Simulation summary

| Compound | Case | Functional | Remark | 0/-1 trap level above the Al0.25Ga0.75N valence band edge [eV] | -1/-2 trap level above the Al0.25Ga0.75N valence band edge [eV] | -2/-3 trap level above the Al0.25Ga0.75N valence band edge [eV] |
|---|---|---|---|---|---|---|
| Al vacancy close to the Si3N4/Al0.25Ga0.75N interface for the two polar orientations of Al0.25Ga0.75N | d = 5.8 Å from interface 1 on the Al0.25Ga0.75N side, metal-polar Al0.25Ga0.75N (0001) contacting Si3N4, 4×N coordination | HISS | one site in one model; the same calculation in HSE06 missed its lab check | 1.78 | 2.35 | 2.84 |